r2SCAN meta-GGA run on C15 CaAl2 (Fd-3m) finished: D_calc = 2.46 g/cm^3, E_hull (compound itself excluded from the hull) = -31 meV/atom, atomization energy per atom = 3.45 eV per atom, DOS at the Fermi level = 0.41 per eV per atom [experimental value: density = 2.405 g/cm³ (X-ray density)]
r2SCAN meta-GGA run on Sr3Zn8 (Immm) finished: average volume per atom = 23 Å³ per atom
r²SCAN+rVV10 run on KZnAs (P63/mmc) finished: B_0 = 38 GPa
r²SCAN+U run on K2CoV2O7 (P-421m) finished: modulus of rigidity (G) = 19 GPa, Young's modulus = 49 GPa
r²SCAN+U run on CuCrO2 (P63/mmc) finished: calculated bandgap = 2.5 eV [experimental value: CuCrO2 (R-3m): band gap = 3.2 eV]
r²SCAN+rVV10 run on Co4Ni3 (P6_3/m), (10-10) slab finished: specific surface energy = 2.9 J/m²
r2SCAN meta-GGA run on Hf2Zr2C3 (C2/c), (24-1) slab finished: specific surface energy = 1.9 J/m²
G0W0@HSE06 with spin-orbit coupling run on LaSeS (P21/c) finished: signed inversion gap at the G0W0 level (negative when bands are inverted) = 2.11 eV, G0W0 class margin = 2.11 eV
r2SCAN meta-GGA run on Pt3Si4 (C2/m), (111) slab (remark: perhaps lowered by a distortion) finished: specific surface energy = 1.1 J/m²
r2SCAN meta-GGA run on Nb6GeC3 (P21/m) finished: D_calc = 7.93 g/cm^3, E_hull (compound itself excluded from the hull) = 147 meV/atom, atomization energy per atom = 7.03 eV per atom, DOS at the Fermi level = 0.42 per eV per atom
r2SCAN meta-GGA run on Zr3N (R-3c), (10-10) slab finished: vacuum work function = 3.0 eV
r²SCAN+rVV10 run on KPb4S5 (I4/m) finished: modulus of rigidity (G) = 21 GPa, Young's modulus = 55 GPa